T2-Mo5SiB2; r2SCAN; DOS at EF 0.57 per eV per atom